First-principles data

compound	space group	case	theory	remark	result
hexagonal TaSi2	P6_222	Sn hopping between interstitial positions	RPBE on r²SCAN geometries	not checked against measurements	E_m along [001] 2.19 eV; upper bound on the migration barrier for three-dimensional diffusion 2.60 eV; solution energy at the highest saddle point, relative to bulk Sn 7.73 eV
tetragonal GeO2	-	Co hopping between interstitial positions, path: the lowest for long-range travel along one line, charge +3	DFT (PBEsol)	a change of spin could lower the barrier; not checked against measurements	migration energy ΔE_m 2.61 eV
V2AlC	P63/mmc	Ag migration by the interstitial mechanism	HSE06 on r²SCAN geometries	not checked against measurements; a hybrid on so coarse a k-mesh is unreliable in a metal	E_m in the (001) plane 0.33 eV
Al3Sc	Pm-3m	Bi migration by the vacancy mechanism, on Al's site, paired with a vacancy of Al	r2SCAN meta-GGA	not checked against measurements; activation energies built on it missed their lab check	migration barrier in all three dimensions 1.30 eV; highest saddle-point energy for solute jumps, relative to the most stable solute–vacancy pair 0.83 eV
rutile SnO2	P42/mnm	Ru migration by the interstitial mechanism, path: the lowest for long-range travel, charge +2	HSE06 hybrid DFT	a change of spin could lower the barrier; not checked against measurements	migration energy ΔE_m 2.00 eV
zircon (ZrSiO4)	-	migration of the Cl_{O}–V_{O} pair, path: the lowest for long-range travel, charge +1	HSE06 hybrid DFT	not checked against measurements	migration energy ΔE_m 4.25 eV; migration volume (positive if pressure raises the barrier) 0.2 Å³; dE_m/dε for in-plane biaxial strain, (001) plane (ε > 0 in tension) -51 meV/%; min. dE_m/dε over orientations (uniaxial stress ∥ [100], tensile ε > 0) -144 meV/%; maximum strain derivative of the migration barrier over orientations, uniaxial stress along [100] (tensile strain positive) 95 meV/%
anatase TiO2	I4_1/amd	Pd hopping between interstitial positions, path: the lowest for long-range travel, charge +2	HSE06 hybrid DFT	not checked against measurements	migration energy ΔE_m 1.46 eV; migration volume (positive if pressure raises the barrier) 3.4 Å³; dE_m/dε for in-plane biaxial strain, (001) plane (ε > 0 in tension) 8 meV/%; min. dE_m/dε over orientations (uniaxial stress ∥ [100], tensile ε > 0) -79 meV/%; maximum strain derivative of the migration barrier over orientations, uniaxial stress along [100] (tensile strain positive) 85 meV/%
cubic Ta	Im-3m	Zn hopping between interstitial positions	RPBE on r²SCAN geometries	not checked against measurements; activation energies built on it missed their lab check	migration barrier in all three dimensions 0.22 eV
diffusion of the pair of substitutional Cl and a vacancy on Si sites along the (131) twin boundary in C54 TiSi2	-	axes ordered a < b < c	r2SCAN meta-GGA	not checked against measurements	E_m along [10-1] 2.01 eV; in-plane diffusion barrier normal to [10-1] 2.45 eV; lowest-direction migration energy relative to bulk 0.85 eV; migration barrier in the easiest direction minus the bulk's, plus the segregation energy -0.66 eV
cubic ZrN	-	migration of the Cu_{Zr}–V_{Zr} pair, path: the lowest for long-range travel	r2SCAN meta-GGA	not checked against measurements	migration energy ΔE_m 3.09 eV; migration volume (positive if pressure raises the barrier) 2.3 Å³; rate of change of the diffusion barrier with equibiaxial tensile strain in the (001) plane, lowest value over orientations -95 meV/%; biaxial strain sensitivity of the activation energy for migration, (001) plane, tension positive, signed maximum over orientations -34 meV/%; min. dE_m/dε over orientations (uniaxial stress ∥ [100], tensile ε > 0) -45 meV/%; maximum strain derivative of the migration barrier over orientations, uniaxial stress along [100] (tensile strain positive) 5 meV/%
NbN	P-6m2	Rh migration by the interstitial mechanism	r2SCAN meta-GGA	not checked against measurements	E_m in the (001) plane 2.22 eV; migration barrier in all three dimensions 2.95 eV; solution energy at the highest saddle point, relative to bulk Rh 12.22 eV
hexagonal Ta5N6	P6_3/mcm	Bi hopping between interstitial positions	optB86b-vdW on r²SCAN geometries	not checked against measurements; a lower path may be missing; may be a little too low, as the path may rely on the cell's periodic images	E_m in the (001) plane 3.28 eV; upper bound on the migration barrier for three-dimensional diffusion 6.93 eV; solution energy at the highest saddle point, relative to bulk Bi 10.83 eV; migration barrier for purely interstitial diffusion, without occupying a host lattice site 13.28 eV
tetragonal Ti2N	P4_2/mnm	vacancy-mediated migration of Pd, replacing titanium, with a titanium-site vacancy as its partner	RPBE on r²SCAN geometries	not checked against measurements; activation energies built on it missed their lab check	migration barrier in all three dimensions 2.16 eV; highest saddle-point energy for solute jumps, relative to the most stable solute–vacancy pair 0.99 eV
orthorhombic ZrSi2	Cmcm	Rh hopping between interstitial positions, c < a < b setting	PBEsol on r²SCAN geometries	not checked against measurements	E_m along [100] 3.01 eV; E_m in the (010) plane 3.11 eV; upper bound on the migration barrier for three-dimensional diffusion 5.68 eV; solution energy at the highest saddle point, relative to bulk Rh 1.86 eV
Ti2AlC	P63/mmc	Hf migration by the vacancy mechanism, on Al's site, paired with a vacancy of Al	PBEsol on r²SCAN geometries	not checked against measurements; an upper bound; activation energies built on it missed their lab check	E_m in the (001) plane 1.00 eV; highest saddle-point energy for solute jumps, relative to the most stable solute–vacancy pair 0.72 eV
TaN	P-62m	Ag migration by the vacancy mechanism, on Ta's site, paired with a vacancy of Ta	RPBE on r²SCAN geometries	not checked against measurements; activation energies built on it missed their lab check	E_m along [001] 3.98 eV; upper bound on the migration barrier for three-dimensional diffusion 5.40 eV; highest saddle-point energy for solute jumps, relative to the most stable solute–vacancy pair 3.98 eV
hexagonal Ta2AlC	P6_3/mmc	Pd hopping between interstitial positions	r2SCAN meta-GGA	not checked against measurements	E_m in the (001) plane 0.67 eV; solution energy at the highest saddle point, relative to bulk Pd 0.97 eV
diffusion of the Al self-interstitial in bulk NiAl	-	-	RPBE	the same calculation in r2SCAN missed its lab check; the defect's lowest form includes an antisite, and might come apart	activation barrier for migration 0.29 eV
diffusion of the interstitial B along the coincidence interface of tetragonal MoSi2(110) with N-terminated TiN(111)	-	4:9 coincidence cell, rotation angle 0.1°, TiN strained by 0.9% and 0.6%	r2SCAN meta-GGA	this method missed its lab check; an idealized interface; some host atoms leave their sites in the lowest form	E_m along [-111] 2.46 eV; in-plane diffusion barrier normal to [-111] 2.46 eV; lowest-direction migration energy relative to bulk 0.31 eV; migration barrier in the easiest direction minus the bulk's, plus the segregation energy -2.29 eV
NiSi2	Fm-3m	Rh migration by the vacancy mechanism, on Ni's site, paired with a vacancy of Ni	r2SCAN meta-GGA	not checked against measurements; an upper bound; activation energies built on it missed their lab check	migration barrier in all three dimensions 4.21 eV; highest saddle-point energy for solute jumps, relative to the most stable solute–vacancy pair 3.66 eV
tetragonal Nb4N3	I4/mmm	vacancy-mediated migration of Zn, replacing niobium, with a niobium-site vacancy as its partner	PBEsol on r²SCAN geometries	not checked against measurements; activation energies built on it missed their lab check	E_m in the (001) plane 3.43 eV; upper bound on the migration barrier for three-dimensional diffusion 4.18 eV; highest saddle-point energy for solute jumps, relative to the most stable solute–vacancy pair 1.21 eV
trigonal Ni2Al3	P-3m1	vacancy-mediated migration of Y, replacing aluminum, with an aluminum-site vacancy as its partner	optB86b-vdW on r²SCAN geometries	not checked against measurements; activation energies built on it missed their lab check	E_m in the (001) plane 2.35 eV; upper bound on the migration barrier for three-dimensional diffusion 2.70 eV; highest saddle-point energy for solute jumps, relative to the most stable solute–vacancy pair 2.35 eV
diffusion of the O self-interstitial in bulk corundum Al2O3	-	defect charge 0	r2SCAN meta-GGA	this method missed its lab check	activation barrier for migration 1.21 eV
orthorhombic NiSi	Pnma	vacancy-mediated migration of La, substitutional on the Si site, paired with a Si vacancy, b < a < c setting	PBEsol on r²SCAN geometries	not checked against measurements; an upper bound; activation energies built on it missed their lab check	E_m along [010] 1.63 eV; upper bound on the migration barrier within the (001) plane 2.44 eV; upper bound on the migration barrier for three-dimensional diffusion 2.61 eV